Computed values

Q: What does DFT (r2SCAN) give for the (111) surface of Co2CrAl (Fm-3m) (ending in Cr over Co and, on the other side, ending in Co over Al)?
A: The mean surface energy is 2.84 J/m² and the mean tensile surface stress averaged over directions is -1.1 N/m.